We ran LDA on a (110)-oriented GaRu<sub>2</sub>V surface (Fm-3m, #225) (8.4 Å film) and found that its electron work function is 4.93 eV.
When Ga<sub>P</sub><sup>0</sup> (site 1 of 6) in Al<sub>2</sub>Ga<sub>3</sub>InP<sub>6</sub> (Pmm2, #25) (24-atom cell, from the pure elements) is calculated with WC (remark: doubtful: it includes the strain energy of another functional's geometry), the formation energy E<sub>f</sub> is 2.58 eV.